Computed values

Within HLE16, cubic Ba$_{2}$YAuO$_{6}$ (Fm$\bar{3}$m) (remark: doubtful) is found to have a harmonic mean of the directional hole effective masses of 1.869 m0.

Within TASK, triclinic Zn$_{2}$GeSiSbP$_{3}$ (P1) is found to have a harmonic mean of the directional hole effective masses of 0.233 m0.

monoclinic LaScO$_{3}$ (P2$_{1}$/m) was studied in AM05 (remark: doubtful), where its harmonic mean of the directional hole effective masses equals 2.025 m0.

Within HSE, monoclinic Cd$_{3}$NCl$_{2}$I (Pm) (remark: doubtful) is found to have a harmonic mean of the directional hole effective masses of 0.502 m0.

Within AK13, trigonal PbAg$_{2}$Se$_{2}$ (P$\bar{3}$m1) (remark: doubtful) is found to have a harmonic mean of the directional hole effective masses of 0.964 m0.

Within GGA-PBEsol, Al2SSe2 (I41md) is found to have a harmonic mean of the directional hole effective masses of 0.483 m0, an arithmetic mean of the Voigt and Reuss shear moduli of 12.62 GPa, a polycrystalline Young's modulus (Hill) of 32.85 GPa, an elastic modulus C$_{11}$ of 74.12 GPa and an elastic modulus C$_{12}$ of 13.01 GPa.

Within SCAN, SiGeS2Se2 (Imma) (remark: doubtful) is found to have a harmonic mean of the directional hole effective masses of 1.088 m0.

Ba2CdAl2O6 (C2/m) was studied in r²SCAN (remark: doubtful), where its harmonic mean of the directional hole effective masses equals 1.503 m0.

rhombohedral K$_{6}$Au$_{2}$Se$_{3}$S (R3) was studied in r²SCAN (remark: doubtful), where its harmonic mean of the directional hole effective masses equals 2.666 m0.

Within r²SCAN, Sr2Mn2OTe2F2 (I4/mmm) (remark: doubtful) is found to have a harmonic mean of the directional hole effective masses of 0.942 m0.

Within r²SCAN, monoclinic Cs$_{4}$Pt$_{2}$S$_{2}$TeSe (Cm) is found to have a harmonic mean of the directional hole effective masses of 1.128 m0, a maximum zone-centre phonon frequency ω$_{max}$ of the modelled cell of 304.2 cm-1 and a ΔE$_{mix}$ vs. Imm2 Cs$_{2}$PtSSe and Imm2 Cs$_{2}$PtSTe of 4.503 meV/atom.

monoclinic AgAl$_{2}$S$_{3}$I (Cm) was studied in optB88-vdW (remark: doubtful), where its harmonic mean of the directional hole effective masses equals 0.929 m0.

monoclinic Hg$_{2}$Mg$_{3}$ZnS$_{6}$ (Cm) was studied in r²SCAN, where its harmonic mean of the directional hole effective masses equals 0.456 m0, its maximum zone-centre phonon frequency ω$_{max}$ of the modelled cell equals 361.8 cm-1 and its ΔE$_{mix}$ vs. R3m HgZn$_{2}$S$_{3}$ and R3m HgMg$_{2}$S$_{3}$ equals 4.240 meV/atom.

Within GGA-PBEsol, tetragonal Ba$_{2}$TlVO$_{6}$ (I4/m) (remark: doubtful) is found to have a harmonic mean of the directional hole effective masses of 0.829 m0.

Within r²SCAN, SrZnOTe (Cmc21) is found to have a harmonic mean of the directional hole effective masses of 0.388 m0.

Within MGGAC, KMg4As3 (P4/mmm) is found to have a harmonic mean of the directional hole effective masses of 0.711 m0.

monoclinic Mg$_{2}$ZnCd$_{3}$Se$_{3}$Te$_{3}$ (Cm) was studied in GGA-PBEsol, where its harmonic mean of the directional hole effective masses equals 0.217 m0, its arithmetic mean of the Voigt and Reuss shear moduli equals 15.33 GPa, its polycrystalline Young's modulus (Hill) equals 41.22 GPa, its maximum zone-centre phonon frequency ω$_{max}$ of the modelled cell equals 238.2 cm-1, its ΔE$_{mix}$ vs. R3m MgCdSeTe and R3m ZnCdSeTe equals -0.266 meV/atom and its isotropic Poisson ratio (VRH) equals 0.345.

CuAl3P2Te2 (P-4m2) was studied in r²SCAN (remark: doubtful), where its harmonic mean of the directional hole effective masses equals 0.431 m0.

Within HSE, monoclinic ZnAgGaTe$_{3}$ (Cm) (remark: doubtful) is found to have a harmonic mean of the directional hole effective masses of 0.235 m0.

Within r²SCAN, trigonal Ga$_{4}$Al$_{2}$PSb$_{5}$ (P3m1) (remark: doubtful: the gap is so narrow that the bands may be inverted) is found to have a harmonic mean of the directional hole effective masses of 0.143 m0.

Within r²SCAN, tetragonal BaSr$_{2}$PbSb$_{2}$O (I4mm) is found to have a harmonic mean of the directional hole effective masses of 0.272 m0 and a maximum zone-centre phonon frequency ω$_{max}$ of the modelled cell of 268.6 cm-1.

trigonal K$_{2}$GeSnBi$_{2}$ (P3m1) was studied in TASK, where its harmonic mean of the directional hole effective masses equals 0.408 m0.

triclinic Al$_{4}$SeS$_{3}$H$_{4}$ (P1) was studied in r2SCAN+D3(BJ) (remark: doubtful), where its harmonic mean of the directional hole effective masses equals 2.638 m0.

Within PBEsol+D3(BJ)+U, rhombohedral Be$_{2}$Mg$_{2}$Se$_{3}$Te (R3m) is found to have a harmonic mean of the directional hole effective masses of 0.379 m0.